First-principles data

We ran PBE on Hf substituting for Ta (site 3 of 3) in Ta5NbC6 (P2/m) (1 in 10) and found that its substitutional energy is -0.91 eV.

We ran PBE on a P-on-S substitution (site 4 of 5) in 15R-ZnS (R3m, No. 160) (1 out of 20) and found that its substitutional energy is 2.26 eV.

We ran WC on Ti substituting for Nb in NbP (I41md) (1 in 18) (remark: doubtful: it includes the strain energy of another functional's geometry) and found that its substitutional energy is -0.08 eV.

We ran LDA on Al substituting for Ir in IrO2 (P42/mnm) (1 in 8) (remark: doubtful: it includes the strain energy of another functional's geometry) and found that its substitutional energy is -5.56 eV.

We ran SevenNet-0 (machine-learned potential) on a Cl-on-O substitution (site 5 of 5) in Ba2TiSnO6 (Pmm2, No. 25) (1 out of 24) and found that its substitutional energy is 2.19 eV.

When an In-on-Zn substitution in ZnSiPAs (R3m, No. 160) (1 out of 7) is calculated with rev-vdW-DF2, the substitutional energy is 0.50 eV.

When Nb substituting for Zr in ZrTiS4 (P-3m1) (1 in 4) is calculated with r²SCAN+D3(BJ), the substitutional energy is 1.87 eV.

We ran r²SCAN on a Bi-on-Ti substitution in a sheet of Ti3SnS8 (1 out of 9) and found that its substitutional energy is 4.46 eV.

When a Ge-on-Al substitution (site 2 of 4) in ordered AlSe0.75S0.25 (P3m1, No. 156) (1 out of 16) is calculated with MACE-MPA-0+D3(BJ) (machine-learned potential), the substitutional energy is 0.85 eV.

We ran PET-OMat-S+D3(BJ) (machine-learned potential) on an As-on-Se substitution in SnWS3Se (P3m1, No. 156) (-1% biaxial strain in the (0001) plane, 1/4 doping) and found that its substitutional energy is 1.17 eV.

We ran rVV10 on an I-on-S substitution (next to 1 Mo and 2 W) in TaWMo2S8 (Pmm2, No. 25) (1 out of 16) and found that its substitutional energy is 1.40 eV.

We ran MACE-MPA-0 (machine-learned potential) on an In-on-Hg substitution in potarite (PdHg) (1 out of 16) and found that its substitutional energy is -0.76 eV.

We ran PBE on a Co-on-Ir substitution in IrPd2 (P-3m1, No. 164) (1 out of 9) and found that its substitutional energy is -0.02 eV.

When an Y-on-Th substitution in ThTc2Si2 (I4/mmm, No. 139) (+1.6% biaxial strain in the (001) plane (indexed on the ordered cell), 1 in 5) is calculated with r²SCAN, the substitutional energy is 0.29 eV.

We ran r²SCAN on Zn substituting for Ga (site 1 of 2) in Ga2BiSe4 (P4/nnc) (1 in 8) and found that its substitutional energy is 1.20 eV.

When a Ti-on-Ga substitution in LiGaTe2 (R3m, No. 160) (1 out of 7) is calculated with PBEsol, the substitutional energy is -0.14 eV.

We ran SevenNet-0+D3(BJ) (machine-learned potential) on a Ga-on-Si substitution (site 2 of 2) in ScSi2NbO8 (I-4m2, No. 119) (1 out of 6) and found that its substitutional energy is 4.65 eV.

When a Ga-on-Ge substitution (next to 1 S and 2 Se) in ordered Sn0.25Ge0.75S0.25Se0.75 (Pm, No. 6) (1 out of 12) is calculated with SevenNet-l3i5 (machine-learned potential) (remark: doubtful: it includes the strain energy of another functional's geometry), the substitutional energy is -0.14 eV.

When a S-on-Cl substitution (6-fold site) in MgAg6Cl8 (I4/mmm, No. 139) (1 out of 16) is calculated with WC (remark: doubtful: it includes the strain energy of another functional's geometry), the substitutional energy is 1.33 eV.

We ran PBEsol on P substituting for N (site 2 of 2) in Nb4CN2 (I-4m2) (1 in 10) and found that its substitutional energy is 3.01 eV.

We ran PBE on Hf substituting for Sc (site 4 of 4) in Sc7InN8 (C2/m) (1 in 21) (remark: doubtful) and found that its substitutional energy is -0.23 eV.

We ran AM05 on a Ga-on-Si substitution in ordered TiSi0.5Ge0.5 (Pmmm, No. 47) (1 out of 8) (remark: doubtful: it includes the strain energy of another functional's geometry) and found that its substitutional energy is 0.25 eV.

When Bi substituting for Sn in Ag2PbSnSe4 (I-4) (1 in 4) is calculated with PBEsol, the substitutional energy is 0.85 eV.

We ran PET-OMAD-S (machine-learned potential) on S substituting for As (site 2 of 3) in Ga2Al2As3Bi (Pm) (1 in 12) and found that its substitutional energy is -0.36 eV.

When a Ga-on-Zn substitution in ordered Cd0.75Zn0.25S0.5Se0.5 (P3m1, No. 156) (1 out of 4) is calculated with r²SCAN, the substitutional energy is 1.10 eV.

We ran PBE+D3(BJ) on C substituting for N in wurtzite GaN (P63mc) (1 in 18) (remark: doubtful: it includes the strain energy of another functional's geometry) and found that its substitutional energy is 3.59 eV.

When a Ge-on-Si substitution in orthorhombic TiNiSi (Pnma, No. 62) (1 out of 8) is calculated with r²SCAN (remark: doubtful: it includes the strain energy of another functional's geometry), the substitutional energy is 0.50 eV.

When Na substituting for Ca in BaCaNb2O6 (P4mm) (1 in 4) is calculated with PET-MAD-S 1.6 (machine-learned potential), the substitutional energy is 0.95 eV.

When a N-on-C substitution (site 4 of 4) in VSi3C4 (P3m1, No. 156) (1 out of 16) is calculated with SevenNet-l3i5 (machine-learned potential), the substitutional energy is -1.20 eV.

We ran PET-OMat-S (machine-learned potential) on an As-on-Se substitution in NbMoS2Se2 (P-6m2, No. 187) (1 out of 8) (remark: doubtful: it includes the strain energy of another functional's geometry) and found that its substitutional energy is 1.52 eV.

We ran LDA on a S-on-As substitution (site 2 of 5) in ordered Ga0.2Al0.8As (R3m, No. 160) (1 out of 15) (remark: doubtful: it includes the strain energy of another functional's geometry) and found that its substitutional energy is 0.02 eV.

We ran PBE on a Ga-on-Al substitution in ScAlO3 (R32, No. 155) (1 out of 8) and found that its substitutional energy is 2.87 eV.